We ran HISS on Ti incorporated on the Zr sublattice (Ti_Zr) in trigonal ZrSrTeO6 (space group P312, no. 149) (1-in-6 replacement) and found that its computed largest gap near E_F is 5.593 eV and its computed E_LUMO − E_HOMO is 5.593 eV.

When neutral antisite Al on the In sublattice (Al_In) (site 5 of 5) in monoclinic AlIn5P5As (space group Pm, no. 6) (24 atoms per supercell) is calculated with DFT (PBEsol), the computed largest gap near E_F is 0.701 eV and the computed E_LUMO − E_HOMO is 0.701 eV.

When a neutral vacancy on the Ni sublattice (v_Ni) in tetragonal Sn2NiFeV2 (space group I-42d, no. 122) (24 atoms per supercell) is calculated with hybrid DFT (HSE06), the computed largest gap near E_F is 0.500 eV and the computed E_LUMO − E_HOMO is 0.500 eV.

We ran hybrid DFT (HSE06) on triclinic In2SiS3 (space group P-1, no. 2) and found that its computed largest gap near E_F is 2.034 eV and its computed E_LUMO − E_HOMO is 2.034 eV.

When Rb substituting for K in K2ZnO2 (space group Ibam) (1 in 12) is calculated with r2SCAN+SOC, the computed largest gap near E_F is 2.662 eV and the computed E_LUMO − E_HOMO is 2.662 eV.

When a neutral vacancy on the Te sublattice (V_Te) (site 1 of 5) in monoclinic Zn2Hg3Te5 (space group Cm, no. 8) (30 atoms per supercell) is calculated with hybrid DFT (HSE06), the computed largest gap near E_F is 0.705 eV and the computed E_LUMO − E_HOMO is 0.705 eV.

When a neutral vacancy on the Se sublattice (V_Se) (site 2 of 5) in monoclinic Cd8S2Se5Te (space group Cm, no. 8) (32 atoms per supercell) is calculated with HISS, the computed largest gap near E_F is 1.788 eV and the computed E_LUMO − E_HOMO is 1.788 eV.

When trigonal GeSi3 (space group P3m1, no. 156) is calculated with hybrid DFT (HSE06), the computed largest gap near E_F is 0.948 eV and the computed E_LUMO − E_HOMO is 0.948 eV.

We ran r2SCAN+D3(BJ) on P incorporated on the O sublattice (P_O) (next to 1 Ge and 1 Hf) in trigonal HfSr3Ge2O9 (space group P-3m1, no. 164) (1-in-27 replacement) (remark: doubtful) and found that its computed largest gap near E_F is 1.152 eV.

We ran hybrid DFT (HSE06) on Al incorporated on the B sublattice (Al_B) (site 2 of 2) in orthorhombic NiB4O7 (space group Cmcm, no. 63) (1-in-16 replacement) (remark: doubtful) and found that its computed largest gap near E_F is 4.707 eV.

We ran DFT (r2SCAN) on Rb incorporated on the Ra sublattice (Rb_Ra) (5-fold site) in monoclinic Bi2CaRa2 (space group Cc, no. 9) (1-in-12 replacement) and found that its computed largest gap near E_F is 1.055 eV and its computed E_LUMO − E_HOMO is 0.000 eV.

When a neutral Te-on-Ge antisite in Ca2SnGeTe4 (space group P2/m) (32-atom cell) is calculated with EV93, the computed largest gap near E_F is 0.523 eV and the computed E_LUMO − E_HOMO is 0.523 eV.

We ran hybrid DFT (HSE06) on Li incorporated on the Hg sublattice (Li_Hg) (site 1 of 2) in orthorhombic ZnHg3Te4 (space group Amm2, no. 38) (1-in-12 replacement) and found that its computed largest gap near E_F is 0.618 eV and its computed E_LUMO − E_HOMO is 0.000 eV.

When Sc incorporated on the Ta sublattice (Sc_Ta) in orthorhombic lanthanum tantalate (LaTaO4) (space group Cmc21, no. 36) (1-in-4 replacement) is calculated with r2SCAN+D3(BJ)-ATM, the computed largest gap near E_F is 2.506 eV and the computed E_LUMO − E_HOMO is 0.659 eV.

When α-cesium tetraiodocadmate is calculated with sX-LDA, the computed largest gap near E_F is 3.402 eV and the computed E_LUMO − E_HOMO is 3.402 eV.

When SrCaTe4 (space group P4/nbm) is calculated with hybrid DFT (HSE06), the computed largest gap near E_F is 0.787 eV and the computed E_LUMO − E_HOMO is 0.787 eV.